Within r²SCAN, amorphous Hf77Si23 oxide (remark: a learned potential made the glass) is found to have a zero-frequency dielectric constant of 14.669.